DFT results

| Formula | Symmetry | System | Method | Remark | Result |
|---|---|---|---|---|---|
| Pb3SnSe2Te2 (010) | Cm | 8.8 Å thick film | r²SCAN | - | electron affinity 3.61 eV |
| Ti3MoAl2 | P-3m1 | - | r2SCAN+rVV10+SOC | doubtful: it includes the strain energy of another functional's geometry | formation energy -0.42 eV per atom |